Simulation summary

* pyridine adsorbed on clean TiC(100), coverage 0.82 per nm², intact: r2SCAN+rVV10 (remark: this method missed its lab check) adsorption energy (negative if bound) -1.05 eV